{"compound": "C₁₉H₁₃CoNO₅", "space_group": "C2/c", "method": "r2SCAN+rVV10", "field gradient Vzz (N) [×10²¹ V/m²]": 5.49, "field gradient's asymmetry (N)": 0.50, "quadrupole coupling size (N) [MHz]": 2.71, "highest NQR line (N) [MHz]": 2.37, "field gradient Vzz (Co) [×10²¹ V/m²]": -11.2, "field gradient's asymmetry (Co)": 0.39}